DFT (r2SCAN) gives Ni substituting for Ru at the Σ5 (310)[001] symmetric tilt grain boundary in RuAl with the CsCl structure (replacing ruthenium 3.2 Å from the grain-boundary plane, one solute atom for every 0.84 nm²) (remark: not checked against measurements) a segregation energy from a substitutional site in bulk RuAl (negative if bound) of 0.22 eV.